## hcp platinum
PBEsol results
density of states N(E) averaged over approximately E_F ± 0.2 eV: 1.855 states/eV per atom
Fermi-surface average of v_F: 3.825 10⁵ m/s

## tetragonal CaLaRu2Sn2 (space group P4mm), (001) biaxial strain, ε = +3%
MACE-MPA-0 (machine-learned potential) results
V/N: 25.8 Å3/atom

## monoclinic CaWO4 (calcium tungstate) (space group P2/c)
GW (G₀W₀@HSE06) results
calculated E_g^dir: 6.002 eV

## rhombohedral CsBa2O6I (space group R3)
PBEsol results
static dielectric constant ε_0: 11.7